Calculated properties

Formula & Symmetry & System & Method & Remark & Result & measured \\
\hline
cubic NiAlGe & F$\bar{4}$3m, cubic & - & DFT (r2SCAN) & - & formation enthalpy -0.42 eV/atom & - \\
CsPaO3 & Pm-3m & - & DFT (r2SCAN) & - & incompressibility 142 GPa & - \\
tetragonal MgGeWO$_{6}$ & P4$_{2}$nm, tetragonal & temperature: 300 & r2SCAN+U & - & largest principal value of the r2SCAN+U BTE lattice thermal conductivity tensor at 300 K 12.28 W/(m K); r2SCAN+U BTE mean phonon thermal conductivity at 300 K neglecting phonon-isotope scattering 11.49 W/(m K); 4-phonon to total scattering rate ratio τ$_{4ph}$⁻¹/τ$_{tot}$⁻¹ for heat-carrying modes (phonon BTE, r2SCAN+U, 300 K) 3.3 %; r2SCAN+U BTE phonon MFP at 50% thermal conductivity accumulation at 300 K 55.9 nm; a-axis lattice thermal conductivity κ$_{lat}$ at 300 K (r2SCAN+U, phonon BTE) 12.28 W/(m K); lattice contribution to the thermal conductivity along b at 300 K (Peierls–Boltzmann equation, r2SCAN with a Hubbard U correction) 12.28 W/(m K) & - \\
cubic Ta$_{3}$Al$_{3}$C & Fd$\bar{3}$m, cubic & - & DFT (r2SCAN) & - & incompressibility 204 GPa & - \\
MgF2 & Pa-3 & - & DFT (r2SCAN) & - & theoretical density 3.44 g/cm3; energy above the lowest-energy combination of other phases 57 meV atom⁻¹; cohesive energy 4.93 eV/atom & MgF2 (P42/mnm): cohesive energy = 336.82 kcal/mol (single crystal, atomization enthalpy at 298.15 K); MgF2 (sellaite, P42/mnm): density = 3.1 g/cm³ \\
trigonal Hf$_{5}$C$_{4}$Cl$_{2}$ & P$\bar{3}$m1, trigonal & - & DFT (r2SCAN) & - & formation enthalpy -1.34 eV/atom & - \\
orthorhombic Mo$_{3}$AlC & Cmcm, orthorhombic & - & DFT (r2SCAN) & - & incompressibility 216 GPa & - \\
Ga3Al3O8 & Cm & temperature: 300 & hybrid DFT (HSE06) & - & Γ$_{4ph}$/Γ$_{total}$ of heat-carrying modes (300 K, BTE, HSE06) 7.3 %; thermal-conductivity-weighted median phonon mean free path at 300 K from HSE06 BTE calculations 30.1 nm & - \\
cubic Tl$_{2}$GeCl$_{6}$ & Fm$\bar{3}$m, cubic & - & r2SCAN+rVV10 & - & incompressibility 23 GPa & - \\
Y3ScO6 & Ia-3 & - & r2SCAN0 & without LO-TO splitting & highest optical phonon frequency at Γ 623 1/cm & - \\
orthorhombic CuAuWTe$_{4}$ & Ama2, orthorhombic & - & perturbation theory (r2SCAN) & - & optical dielectric constant (AMSET input) 9.8 & - \\
double perovskite La$_{2}$MgGeO$_{6}$ & - & temperature: 300, mass of: O, mass: 4.0 & Boltzmann equation in r2SCAN, with O's mass set to 4 & - & off-diagonal share of the phonon thermal conductivity at 300 K from r2SCAN Boltzmann transport with one atomic species assigned a different mass 5.09 %; four-phonon contribution to the total scattering rate of heat-carrying phonons at 300 K with one element's mass modified (BTE, r2SCAN) 19.0 %; κ-weighted median phonon MFP at 300 K with mass substitution on one element (Boltzmann transport, r2SCAN meta-GGA) 40.8 nm; BTE-calculated LTC along the a axis at 300 K using r2SCAN with one element assigned a different mass 5.96 W/(m K); b-direction κ$_{ph}$ at 300 K from the Peierls–Boltzmann equation at the r²SCAN level, with one element assigned a different atomic mass 5.96 W/(m K); c-axis lattice thermal conductivity at 300 K from the Boltzmann transport equation in r2SCAN with the atomic mass of one element altered 7.83 W/(m K) & - \\
TiAl3 & I4/mmm & (001) surface & DFT (r2SCAN) & - & surface energy σ 1.76 J m⁻² & - \\
Ag2InAlO4 & P-3m1 & - & DFT (r2SCAN) & - & maximum directional lattice thermal conductivity at 300 K from the Boltzmann transport equation with r2SCAN 18.08 W/(m K) & - \\
GaS & R-3m & - & r2SCAN+rVV10 & - & shear elastic modulus 23 GPa; E 57 GPa & - \\
trigonal CdZnO$_{2}$ & P3m1, trigonal & (20$\bar{2}$1)-oriented surface & DFT (r2SCAN) & may be polar & surface energy σ 0.96 J m⁻² & - \\
orthorhombic FeNi$_{2}$BeB$_{2}$ & Fmm2, orthorhombic & - & DFT (r2SCAN) & - & highest magnetic moment on any atom 1.94 μ_B; saturation magnetization 0.00 T; absolute spin polarisation at the Fermi level 0.00 %; min(E$_{non}$-FM) − E$_{FM}$ -45 meV per magnetic atom & - \\
ThIrPd2 & P4/mmm & spin-orbit: if heavy & the Boltzmann equation for a metal (r2SCAN, scaled by Ziman's formula, with PBEsol's spin-orbit correction) & - & ρ$_{ph}$(77 K) from Ziman's formula (r2SCAN, with any SOC correction) 4.12 μΩ cm & - \\
hexagonal Hf$_{3}$Ti$_{2}$SnB$_{8}$ & P$\bar{6}$m2, hexagonal & - & phonons alone in PBEsol, at 300 K, with spin-orbit coupling & - & resistivity due to phonon scattering at 300 K, calculated with spin-orbit interaction 10.60 μΩ cm; electron mean free path λ at 300 K (with SOC) 25.4 nm & - \\
Zr4B6Se & P-6m2 & - & DFT (r2SCAN) & - & calculated electronic band gap 0.00 eV & - \\
monoclinic Pd$_{2}$SeS$_{3}$ & P2$_{1}$, monoclinic & - & DFT (r2SCAN) & - & formation enthalpy -0.33 eV/atom & - \\
rhombohedral FeAl$_{3}$O$_{6}$ & R3, rhombohedral & - & r2SCAN+U & - & calculated electronic band gap 2.71 eV & - \\
rhombohedral SrOs$_{3}$PtSb$_{12}$ & R$\bar{3}$, rhombohedral & - & DFT (r2SCAN) & - & theoretical density 9.27 g/cm3; energy above the lowest-energy combination of other phases -40 meV atom⁻¹; cohesive energy 4.01 eV/atom & - \\
BiSbAsTe3SI & R3m & - & rev-vdW-DF2 & - & theoretical density 6.32 g/cm3; energy above the lowest-energy combination of other phases 26 meV atom⁻¹ & - \\
spinel ZnSc$_{2}$S$_{4}$ & - & - & r2SCAN, Reuss's bound at 300 K & - & bulk modulus (Reuss bound) at 300 K calculated with r²SCAN 79.5 GPa & - \\
monoclinic Cs$_{2}$Rb$_{2}$KTlCd$_{2}$Ga$_{2}$Se$_{8}$ & P2$_{1}$, monoclinic & temperature: 300 & Boltzmann equation in r2SCAN & - & average lattice thermal conductivity at 300 K from the Boltzmann transport equation with r2SCAN 0.24 W/(m K); minimum over directions of the lattice thermal conductivity κ$_{l}$ at 300 K from r2SCAN Boltzmann transport 0.18 W/(m K); lattice thermal conductivity anisotropy ratio κ$_{max}$/κ$_{min}$ at 300 K (BTE, r2SCAN) 1.75; ⟨Γ/ω⟩ (phonon BTE, r2SCAN, 300 K) 6.90 %; wave-like tunneling fraction of the lattice thermal conductivity at 300 K from the Boltzmann transport equation with r2SCAN 58.60 % & - \\
cubic Sm$_{4}$MgRh & F$\bar{4}$3m, cubic & - & DFT (r2SCAN) & 4f levels left out & calculated electronic band gap 0.00 eV & - \\
stannite CuZn$_{2}$GaSe$_{4}$ & - & temperature: 300 & r2SCAN+rVV10 & - & phonon thermal conductivity along the c axis at 300 K from r2SCAN Boltzmann transport calculations 10.41 W/(m K) & - \\
tetragonal CsAlSn$_{4}$Ge & I$\bar{4}$m2, tetragonal & temperature: 300 & Boltzmann equation in PET-MAD, on a structure that the potential relaxed and DFT didn't & without scattering by electrons; metallic, and in good metals electrons carry most of the heat; the lattice part leaves out scattering by electrons, so may be too high & MLIP-BTE ⟨κ$_{lat}$⟩ at 300 K 2.57 W/(m K); largest principal value of the lattice thermal conductivity tensor at 300 K (machine learning interatomic potential, phonon BTE) 2.67 W/(m K); Boltzmann-transport lattice thermal conductivity κ$_{l}$ along the poorest-conducting direction at 300 K from a machine-learned force field 2.52 W/(m K); κ$_{ph}$ anisotropy ratio (max/min, 300 K, MLFF + BTE) 1.06; orientation-averaged phonon thermal conductivity at 300 K excluding phonon-isotope scattering (BTE with MLIP force constants) 2.61 W/(m K); lattice thermal conductivity κ$_{a}$ at 300 K (Boltzmann transport, ML potential) 2.52 W/(m K) & - \\
monoclinic Ag$_{2}$In$_{4}$Se$_{7}$ & C2, monoclinic & - & DD-RSH-CAM with spin-orbit coupling & - & calculated electronic band gap 1.52 eV & - \\
tetragonal Be$_{4}$AsTe$_{3}$ & I$\bar{4}$2m, tetragonal & - & r2SCAN+rVV10 & - & net magnetization 0.00 μB/atom & - \\
CuZn2Ga & Fm-3m & - & DFT (r2SCAN) & - & formation enthalpy 0.11 eV/atom & - \\